Calculated properties

crystal, system, method, remark, result
the gas-phase dissociative electron attachment e⁻ + HfF2Cl → HfF2 + Cl⁻, -, PBE0-D3(BJ)//ωB97X-D3(BJ), not checked against measurements; the spin-orbit correction may lower a closed shell slightly too much, thermochemical threshold energy at 0 K 1.72 eV
"polar orthorhombic Hf0.5Zr0.5O2 whose cation sites are 12.5% Y and 6.25% Ce, with 3.12% of the O sites vacant to compensate", "fully relaxed, single Hf13Zr13Y4Ce2O62 SQS", DFT (r2SCAN), the polar phase is strongly distorted; a more distorted form of the stress-free polar phase is lower, mean static permittivity (at fixed strain) 29.0; static permittivity along the long axis a (at fixed strain) 23.6; static permittivity along b (at fixed strain) 28.4; static permittivity along the polar axis c (at fixed strain) 34.9
"Si(100)-(2×1), with one H on each dimer atom", "reaction Si2H6 → SiH2(SiH3)* + H* (opening one of the surface's Si-Si bonds), 1.18 nm² cell", r2SCAN+rVV10, -, Si-Si distance at the transition state (a bond that the reaction forms) 3.30 Å; H-Si distance at the transition state (a bond that the reaction forms) 1.68 Å; Si-H distance at the transition state (a bond that the reaction breaks) 1.57 Å; Si-Si distance at the transition state (a bond that the reaction breaks) 3.49 Å; lower bound on the transition state's imaginary frequency 159 cm-1
splitting of Rh(C2H5)(CO)2* into co-products Rh(CO)2* and C2H5* on the (111) face of rhodium, -, rev-vdW-DF2, this method puts whole depositions too far uphill, reaction energy (each species adsorbed separately) 0.14 eV
He + Ru system (two neutral atoms in free space), "lowest electronic state found, positive when Ru carries the partial positive charge", scalar-relativistic r2SCAN, -, dipole moment (0.7 Å apart) 1.28 D; dipole moment (0.8 Å apart) 1.24 D; dipole moment (0.9 Å apart) 1.14 D; dipole moment (1 Å apart) 1.03 D; dipole moment (1.1 Å apart) 0.93 D; dipole moment (1.2 Å apart) 0.83 D
N_O in amorphous In-Ga oxide (In:Ga = 2:1), at an O site with original bond lengths of 1.92 and 1.94 Å (Ga–O) and 2.06 Å (In–O), hybrid DFT (HSE06), "a learned potential made the glass; not checked against measurements, and a related check on crystals missed; the RPA puts such levels lower in energy; one site in one model", transition level below conduction band (+1/-1) 0.01 eV
SiI2(CH3)2* → SiI(CH3)2* + I* on Cu(111), -, harmonic transition-state theory on RPBE//rev-vdW-DF2, "the reactant is unbound in this method, so this means little", log10 of the forward rate constant in s⁻¹ (200 °C) 5.9; log10 of the forward rate constant in s⁻¹ (300 °C) 7.1; log10 of the forward rate constant in s⁻¹ (400 °C) 8.0
amorphous In2O3, "O vacancy (charge +1; the missing O was bonded to 4 In; nearest metals In at 1.9 Å, In at 2.2 Å, In at 2.2 Å, In at 2.7 Å and In at 4.0 Å)", HSE06 on r2SCAN geometries, not checked against measurements; a learned potential made the glass; it may ionize in a larger cell; this form is never the stable one in HSE06, "standard deviation of the whole ESR pattern from In, Ga and H hyperfine splittings 386.5 mT; standard deviation of the whole ESR pattern from In, Ga and H hyperfine splittings (without the nucleus that adds most) 28.9 mT; participation ratio of the spin (as a share of a cell of about 180 atoms) 0.037"